{"formula": "cubic CsO4Cl", "xc": "RPBE", "wavenumber of the lowest-lying optical phonon at the Brillouin zone centre (negative if imaginary) [cm^-1]": -29.34}